Computed values

With HSE06 + spin-orbit coupling, we obtain for GaSb$_{0.0625}$As$_{0.9375}$/AlAs, pseudomorphic on GaAs(001) a conduction-band edge of AlAs above that of GaSb0.0625As0.9375 of 0.137 eV, a valence-band edge of GaSb0.0625As0.9375 above that of AlAs of 0.701 eV, a calculated band gap E$_{g}$ of GaSb0.0625As0.9375 of 1.133 eV and a calculated band gap E$_{g}$ of AlAs of 1.971 eV. Calculations on Al$_{0.0625}$Ga$_{0.9375}$As$_{0.1875}$Sb$_{0.8125}$/GaSb, pseudomorphic on GaSb(001) with HSE06 + spin-orbit coupling yield a conduction-band edge of GaSb above that of Al$_{0.0625}$Ga$_{0.9375}$As$_{0.1875}$Sb$_{0.8125}$ of 0.203 eV, a valence-band edge of Al$_{0.0625}$Ga$_{0.9375}$As$_{0.1875}$Sb$_{0.8125}$ above that of GaSb of -0.068 eV, a calculated band gap E$_{g}$ of Al$_{0.0625}$Ga$_{0.9375}$As$_{0.1875}$Sb$_{0.8125}$ of 0.454 eV and a calculated band gap E$_{g}$ of GaSb of 0.589 eV. With HSE06 + spin-orbit coupling, we obtain for In$_{0.5}$Ga$_{0.5}$As$_{0.25}$P$_{0.75}$/Ga$_{0.25}$In$_{0.75}$P, pseudomorphic on GaP$_{0.5625}$Sb$_{0.4375}$(001) a conduction-band edge of Ga0.25In0.75P above that of In0.5Ga0.5As0.25P0.75 of -0.079 eV, a valence-band edge of In0.5Ga0.5As0.25P0.75 above that of Ga0.25In0.75P of 0.102 eV, a calculated band gap E$_{g}$ of In$_{0.5}$Ga$_{0.5}$As$_{0.25}$P$_{0.75}$ of 1.563 eV and a calculated band gap E$_{g}$ of Ga0.25In0.75P of 1.585 eV. Calculations on In$_{0.625}$Al$_{0.375}$As$_{0.5}$Sb$_{0.5}$/In$_{0.5}$Ga$_{0.5}$As$_{0.875}$Sb$_{0.125}$, pseudomorphic on InAs(110) with HSE06 + spin-orbit coupling (remark: a layer has next to no gap) yield a conduction-band edge of In$_{0.5}$Ga$_{0.5}$As$_{0.875}$Sb$_{0.125}$ above that of In$_{0.625}$Al$_{0.375}$As$_{0.5}$Sb$_{0.5}$ of -0.804 eV, a valence-band edge of In$_{0.625}$Al$_{0.375}$As$_{0.5}$Sb$_{0.5}$ above that of In$_{0.5}$Ga$_{0.5}$As$_{0.875}$Sb$_{0.125}$ of 0.045 eV, a calculated band gap E$_{g}$ of In$_{0.625}$Al$_{0.375}$As$_{0.5}$Sb$_{0.5}$ of 0.799 eV and a calculated band gap E$_{g}$ of In$_{0.5}$Ga$_{0.5}$As$_{0.875}$Sb$_{0.125}$ of 0.040 eV. Calculations on NaSbO3/Ca0.5Sr0.5TiO3, pseudomorphic on Ca0.5Sr0.5TiO3(001) with a dielectric-dependent hybrid + spin-orbit coupling (remark: this method failed a lab check: barrier for electrons) yield a conduction-band edge of Ca0.5Sr0.5TiO3 above that of NaSbO3 of 1.143 eV. Calculations on Sr$_{0.5}$Ba$_{0.5}$GeO$_{3}$/YGaO$_{3}$, pseudomorphic on SrTiO$_{3}$(001) with a dielectric-dependent hybrid + spin-orbit coupling (remark: this method failed a lab check: barrier for electrons) yield a conduction-band edge of YGaO3 above that of Sr0.5Ba0.5GeO3 of 4.235 eV. With HSE06 + spin-orbit coupling, we obtain for In0.375Al0.625Sb/In0.875Ga0.125As on InAs(001) a conduction-band edge of In$_{0.875}$Ga$_{0.125}$As above that of In$_{0.375}$Al$_{0.625}$Sb of -1.349 eV, a valence-band edge of In$_{0.375}$Al$_{0.625}$Sb above that of In$_{0.875}$Ga$_{0.125}$As of 0.462 eV, a calculated band gap E$_{g}$ of In$_{0.375}$Al$_{0.625}$Sb of 1.144 eV and a calculated band gap E$_{g}$ of In$_{0.875}$Ga$_{0.125}$As of 0.256 eV. Calculations on β-Al$_{1.25}$In$_{0.5}$Ga$_{0.25}$O$_{3}$/β-AlGa$_{0.75}$In$_{0.25}$O$_{3}$, pseudomorphic on β-Ga$_{2}$O$_{3}$($\bar{2}$01) with a dielectric-dependent hybrid + spin-orbit coupling yield a conduction-band edge of β-AlGa0.75In0.25O3 above that of β-Al1.25In0.5Ga0.25O3 of -0.016 eV, a calculated band gap E$_{g}$ of β-Al$_{1.25}$In$_{0.5}$Ga$_{0.25}$O$_{3}$ of 5.586 eV and a calculated band gap E$_{g}$ of β-AlGa0.75In0.25O3 of 5.746 eV.